Calculated properties

* a-SiO2 with 4.1 OH/nm², reaction O-H* + (O)2InMe* → (O)3In* + CH4 (later ligand exchange; following O-H* + InMe3 → O-InMe2* + CH4 and then O-H* + O-InMe2* → (O)2InMe* + CH4; the grafted In is bonded to two O of the surface), surface supercell of 1.45 nm²: r2SCAN+rVV10 (remark: this method missed its lab check on barriers; may be largely strain; one patch of a glass that a learned potential made) activation energy relative to the initial point of the path 1.37 eV, effective energy barrier including the desorption step (largest climb from any state to any later state) 1.37 eV
* acetylacetone (enol) adsorbed on a free monolayer of MoS2, 0.72 intact molecules per nm²: r2SCAN+rVV10 deformation energy of the substrate 0.00 eV, deformation energy of the adsorbate 0.01 eV, ΔE_int of the deformed adsorbate and slab -0.54 eV, dispersion component of the adsorption energy from the nonlocal correlation functional -0.38 eV
* the reaction CHCHCHCHCHO* → CHCCHCHCHO* + H* on Mo(110): RPBE//rev-vdW-DF2 (remark: not checked against measurements) ΔEr (each adsorbed species calculated separately) -0.68 eV
* N2H4 on Si(111) whose top Si atoms each carry one CH3, 0.87 intact molecules per nm²: r2SCAN+rVV10 deformation energy of the substrate 0.01 eV, deformation energy of the adsorbate -0.01 eV, ΔE_int of the deformed adsorbate and slab -0.22 eV, dispersion component of the adsorption energy from the nonlocal correlation functional -0.11 eV, ΔZPVE upon adsorption 0.02 eV, highest harmonic vibrational frequency of the adsorbate 3544 cm^-1
* amorphous InGaZnO4 (cooled at 3 K/ps), O atom (bonded to 1 In, 1 Ga and 2 Zn; 2.56 Å from the defect) at an O vacancy (charge +2; the missing O was bonded to 2 Ga and 2 Zn; nearest metals Ga at 2.1 Å, Zn at 2.2 Å, Zn at 2.3 Å, Ga at 2.3 Å and In at 3.4 Å): DFT (r2SCAN) (remark: not checked against measurements; a learned potential made the glass; without the cell's charged background, about 0.2 eV higher per unit of positive charge; with the core hole its sign may differ) initial-state chemical shift of the O 1s binding energy from its mean in the defect-free film 0.89 eV, O 1s binding energy shift in the initial-state approximation, relative to the same atom without the defect 0.83 eV
* the aqueous oxidation of the Si-Si bond of SiH(SiH3)2-SiH3 (a cluster model of silicon) by ClO⁻, 3 further explicit waters, etchant at 1 mol/L, one-step oxidation: DLPNO-CCSD(T)/CBS//B3LYP-D4 plus ωB97M-V/SMD solvation (remark: this method missed its lab check) Δ‡G at 25 °C (greatest increase from the reactants or any preceding local minimum) 56.3 kJ mol⁻¹, log10(k_Eyring/s⁻¹) per bond at 25 °C with 1 mol/L etchant 2.9
* wurtzite AlN with 25% In on the cation sublattice, the In atoms occupying only every other basal plane, Al36In12N48 supercell, zero stress: hybrid DFT (HSE06) (remark: not checked against measurements) unit-cell parameter a 3.206 Å, unit-cell parameter c 5.185 Å
* bare TiN(100) slab, tricarbonyl(2,3-dimethylbutadiene)ruthenium adsorbed on a full inhibitor layer of butylphosphonic acid (bound by BuPO3H2 → PC4H10O3* + ½ H2; 5.6 per nm²), supercell area of 1.78 nm²: rev-vdW-DF2//r2SCAN+rVV10 (remark: not checked against measurements) adsorption energy of the intact molecule, negative when bound -0.39 eV
* P on a Ni site at the Σ9 (221)[1-10] symmetric tilt grain boundary of CsCl-structured NiAl, on the Ni site under the strongest compression, 1 solute/0.74 nm²: DFT (r2SCAN) (remark: not checked against measurements) segregation energy from substitutional solution in the NiAl bulk (negative when the solute is bound) -1.68 eV
* gas-phase ligand-exchange reaction YCl3 + AlH3 → YHCl2 + AlH2Cl: collision-limit rate theory on PBE0-D3(BJ)//ωB97X-D3(BJ) (remark: not checked against measurements; no saddle was found, and the real rate may be far lower; the pair may be trapped as a complex) upper limit to log₁₀ k at 100 °C (high-pressure limit, k in cm³ molecule⁻¹ s⁻¹) -17.7, upper limit to log₁₀ k at 200 °C (high-pressure limit, k in cm³ molecule⁻¹ s⁻¹) -15.6, upper limit to log₁₀ k at 300 °C (high-pressure limit, k in cm³ molecule⁻¹ s⁻¹) -14.1, upper limit to log₁₀ k at 400 °C (high-pressure limit, k in cm³ molecule⁻¹ s⁻¹) -13.1
* amorphous 1:1:2 indium-gallium-zinc oxide, Zn atom (neighbours O at 1.91, 1.96 and 1.99 Å; H at 1.69 Å; nearest metal Zn at 2.87 Å; 1.69 Å from the defect) at interstitial H (charge -1; as H on metal; nearest metals Zn at 1.7 Å, Zn at 1.7 Å, Zn at 2.7 Å, In at 2.9 Å and Zn at 3.0 Å): DFT (r2SCAN) (remark: such values missed their lab check; a learned potential made the glass; usually not the lowest form at this charge) ⁶⁷Zn quadrupolar coupling constant C_Q -16.9 MHz, EFG asymmetry parameter η 0.52
* gas-phase ion-pair formation e⁻ + SiH2(SMe2) → SiH(SMe2)⁺ + H⁻ + e⁻: CCSD(T)//ωB97X-D3(BJ) (remark: not checked against measurements) thermochemical threshold Eth(0 K) 8.81 eV
* MoOCl3 adspecies on the Si termination of Mo3Si(110): RPBE//rev-vdW-DF2 (remark: the same calculation in rev-vdW-DF2 missed its lab check) adsorption energy (negative values indicate binding) -1.20 eV, formation energy relative to Mo(s), HCl(g), H2O(g) and H2(g) -1.84 eV
* cubic Y2O3 in Ia-3, #206, C–vacancy pair moving on the O sublattice, path: the lowest for long-range travel, charge 0: DFT-PBEsol (remark: a rival form or path lies close; not checked against measurements) pressure derivative of the migration barrier, dE_m/dP 9.1 Å3, minimum ∂Em/∂ε_biax over orientations, (001) plane, tensile strain positive -193 meV/%, rate of change of the diffusion barrier with equibiaxial tensile strain in the (001) plane, highest value over orientations 12 meV/%, minimum strain derivative of the migration barrier over orientations, uniaxial stress along [110] (tensile strain positive) -92 meV/%, maximum strain derivative of the migration barrier over orientations, uniaxial stress along [110] (tensile strain positive) 16 meV/%
* amorphous Al2O3 with 7.2 OH per nm², H2 adsorbed on a full inhibitor layer of hexamethyldisilazane (bound by SiMe3(NHSiMe3) + H* → SiC3H9* + SiC3H11N; 2.7 per nm²), 1.11 nm² cell: HSE06-D3(BJ)//r2SCAN+rVV10 (remark: r2SCAN+rVV10 missed its lab check on layers' densities and losses; one patch of a glass that a learned potential made; the slab has a lower form) adsorption energy of the intact molecule, negative when bound -0.07 eV
* Pca2₁ ZrO2 with 6.25% Sc on cation sites, compensated by vacancies on 1.56% of O sites, zero pressure, one Zr30Sc2O63 SQS: DFT-PBEsol (remark: not checked against measurements) calculated band gap (counting any defect levels) 3.41 eV